{"compound": "Ba2ZnWO6", "space_group": "Fm-3m", "method": "BLYP", "ε_∞": 4.81}
{"compound": "pyrite-type OsSe₂", "method": "r2SCAN+D4", "a [Å]": 5.997, "experiment": "a = 5.93 Å (C2 (pyrite type))"}